Calculated properties

1. tetragonal MgAg6In2 in P42/mnm: r2SCAN volume 18.4 Å³/atom
2. monoclinic BiInCl6 in C2: HSE06 calculated E_g^dir 4.73 eV, bandgap calculated with spin–orbit coupling (SOC) 3.67 eV, calculated lowest direct bandgap including spin-orbit interaction 3.79 eV
3. TiIr2Zn in Fm-3m: r2SCAN Fermi-level DOS including spin-orbit effects 0.08 per eV per atom, atomization energy per atom with SOC 5.50 eV atom⁻¹
4. C2H3AgN4 in C2/c: r2SCAN+rVV10 shifted to the HSE06 gap 589 nm refractive index along an indicatrix axis inclined at 38° to a 1.67, real part of the refractive index for E ∥ b at 589 nm 1.91, 589 nm refractive index for polarization 45° off the c-axis 1.93
5. Mg3Au4Al7 in C2/m: r2SCAN C44 49.6 GPa, C55 28.1 GPa, C66 32.1 GPa, C15 -7.5 GPa, C25 2.2 GPa, C35 -10.9 GPa
6. monoclinic Na2Al(CO3)(PO4) in P21/m: r2SCAN O 2p PDOS per atom integrated over occupied states 5.0, O 2p-band center vs. VBM (occupied states) -2.89 eV
7. tetragonal Sr2MnSnO6 in P4/mmm: r2SCAN+U maximum spin moment within an atomic sphere 2.57 μB
8. tetragonal BaCuAgSb2 in I-4m2: r2SCAN+rVV10 absorption cross section per unit volume of a small sphere in water from 400 to 700 nm 15 μm²/μm³, absorption cross section per unit volume of a small sphere in water from 700 to 1350 nm 3.9 μm²/μm³
9. triclinic NaSi3BO8 in P-1: r2SCAN modulus of the boron nuclear quadrupole coupling e²Qq/h 0.264 MHz, maximum boron nuclear quadrupole resonance (NQR) frequency 0.136 MHz
10. monoclinic C12H18N6O in C2/c: r2SCAN + spin-orbit coupling r2SCAN band gap with spin-orbit coupling 3.14 eV
11. cubic Na8ZrP4 in Fd-3m: r2SCAN shifted to the HSE06 gap refractive index n (λ → ∞) 2.44, optical dielectric constant 5.97, refractive index at a wavelength of 589 nm 2.83, photon energy hν at the 1 per micron onset of direct absorption 2.47 eV, calculated excess of the optical onset over the energy gap 0.36 eV, photon energy hν at the 10 per micron onset of direct absorption 2.65 eV
12. trigonal Sr3AlTi2O9 in P-3m1: r2SCAN mean imaginary part of the interband dielectric function from 800 to 2500 nm 0.66